| compound | space group | case | experimental value | functional | result |
|---|---|---|---|---|---|
| BiSbO2S | P21/m | - | - | r2SCAN+D4 | density 6.56 g/cm³; energy above competing phases 30 meV/atom |
| Ni₁₂FeO₁₃ | No. 148 | - | - | r2SCAN+U | density 6.70 g/cm³; energy above competing phases 14 meV/atom |
| Ba3TiIr2O9 | P63/mmc | - | - | DFT-r2SCAN | density 8.16 g/cm³; energy above competing phases -5 meV/atom; cohesive energy 5.75 eV/atom; states at Fermi level 0.26 per eV per atom |
| Cu2MgGeSe4 | I-42m | - | - | r2SCAN+rVV10 | density 5.02 g/cm³; energy above competing phases 24 meV/atom; cohesive energy 3.68 eV/atom |
| bismuth copper oxysulfide (BiCuOS) | No. 129 | - | - | rev-vdW-DF2 | density 8.25 g/cm³; energy above competing phases -31 meV/atom |
| BaW2O7 | P-3 | - | - | r2SCAN+rVV10 | density 6.94 g/cm³; energy above competing phases 57 meV/atom; cohesive energy 6.51 eV/atom |
| indium (In) | No. 223 | - | In (I4/mmm): density = 7.28 g/cm³ (298 K, from structural data); In (body-centered tetragonal, I4/mmm): cohesive energy = 2.6 eV per atom (0 K) | r2SCAN+rVV10 | density 7.23 g/cm³; energy above competing phases 49 meV/atom; cohesive energy 2.60 eV/atom; states at Fermi level 0.44 per eV per atom |
| RbZr₄O₂N₃ | No. 194 | - | - | DFT-r2SCAN | density 6.56 g/cm³; energy above competing phases 77 meV/atom; cohesive energy 6.57 eV/atom; states at Fermi level 0.25 per eV per atom |
| Sn₁₆HTe₁₆ | No. 107 | no spin | - | DFT-r2SCAN | density 6.22 g/cm³; cohesive energy 2.97 eV/atom; states at Fermi level 0.045 per eV per atom |
| Zr₃₆Ni₁₁N₁₂Po | No. 25 | - | - | DFT-r2SCAN | density 7.26 g/cm³; energy above competing phases 26 meV/atom; cohesive energy 6.29 eV/atom; states at Fermi level 0.55 per eV per atom |
| Ga₂₃Ge₂As₁₂P₁₁ | No. 156 | no spin | - | DFT-HSE06 | density 4.75 g/cm³ |
| NdNiB | P4/nmm | - | - | DFT-r2SCAN | density 6.83 g/cm³; energy above competing phases 49 meV/atom; states at Fermi level 0.87 per eV per atom |